Q: What does DFT (PBE) give for Cd2BeS2Se in P3m1?
A: The density is 4.505 g cm⁻³, the mean nearest-neighbour distance is 2.387 Å, the lattice parameter a is 3.985 Å, the c is 10.10 Å and the average Be-site bond length (4 nearest neighbors) is 2.327 Å.

Task: estimate the DFT (PBEsol) result for 8H-zinc(II) sulfide (-2% equibiaxial strain in (0001)).
Answer: hole conductivity effective mass (directional harmonic mean) 0.416 mₑ, energy relative to the unstrained structure 8.283 meV per atom and ⟨σ∥⟩ (tension positive) -3.352 GPa
Experiment gives unstrained ZnS (phase not stated) a hole mass of 0.57 m_e (weighted average).

Task: estimate the DFT-LDA result for the Pt-La-Zn compound Pt2LaZn in P4/mmm.
Answer: DOS within ~0.2 eV of EF 0.419 states/eV per atom and ⟨vF⟩ 6.172 10⁵ m/s

Q: What does PBEsol+D3(BJ) give for ScGaO3 (scandium gallium oxide) in R32 (pressurized to 8 GPa) (remark: doubtful)?
A: The hole conductivity effective mass (directional harmonic mean) is 2.403 mₑ.

Q: What does HSE06@PBE give for Ca3Al2N4 in C2/c (-2% uniaxial strain along [001])?
A: The calculated smallest direct gap is 3.901 eV.

Q: What does vdW-DF-C09 give for Mo4SeTe7 in Pm (-2.4% biaxial strain in the (001) plane) (remark: doubtful)?
A: The effective mass of electrons is 0.45 mₑ.

Q: What does DFT (PBE) give for SrTiO3 in Amm2 (on the lattice of BaTiO3)?
A: The hole conductivity effective mass (directional harmonic mean) is 1.373 mₑ.

Task: estimate the HSE06 hybrid DFT result for zinc-blende SiGe.
Answer: calculated Eg 1.09 eV
Measurements on Si0.5Ge0.5 (alloy, amorphous) find an optical gap of 1.45 eV (film, hydrogenated a-Si,Ge:H, about 50 at.% Ge, glow discharge, Tauc plot).

Task: estimate the PBE+D3(BJ) result for InGaAlP3 in Imm2.
Answer: hole conductivity effective mass (directional harmonic mean) 0.236 mₑ, polycrystalline shear modulus in the Voigt-Reuss-Hill approximation 42.18 GPa, VRH Young's modulus 107.2 GPa, VRH Poisson's ratio 0.271 and empirically predicted hardness HV 6.370 GPa

Task: estimate the DFT (PBE) result for CsCu3S2 in P-3m1 (-3% uniaxial strain along [1-100]).
Answer: hole conductivity effective mass (directional harmonic mean) 0.709 mₑ, energy relative to the unstrained structure 1.557 meV per atom and applied uniaxial stress (σ > 0 for tension) -0.531 GPa

Task: estimate the PET-MAD-S 1.6 (machine-learned potential) result for Sn3Ge3N8 in R3.
Answer: wavenumber of the lowest-lying optical phonon at the Brillouin zone centre (negative if imaginary) 98.13 cm⁻¹

Q: What does LAK give for Ge5Si2C3 in Cm (at 12 GPa)?
A: The calculated Eg is 0.00 eV.